DFT results

[rev-vdW-DF2] Si(100)-(2×1) with the dangling bond of each dimer atom saturated by H, band of the rock of CH3 bonded to Si (the highest in wavenumber of 3 such; 3 modes per cell) at the reacting site after the step Si-H* + SiMe3Cl → Si-SiMe3* + HCl, simulation cell of 1.2 nm² (remark: not checked against measurements; the product may have lower forms): IR intensity per cell with the field normal to the surface = 72 km/mol
[DFT (PBEsol)] α-cristobalite SiO₂(101) with a single-silanol density of 4.9 nm⁻², band of the umbrella of CH3 bonded to Si (mixed with the rock of CH3 bonded to N; 2 modes per cell) at the reacting site after the step O-H* + SiMe2(NMe2)2 → O-SiMe2(NMe2)* + HNMe2, simulation cell of 1.6 nm² (remark: not checked against measurements; the product may have lower forms; rough, from few k-points): in-plane IR intensity per cell (x + y) = 65 km/mol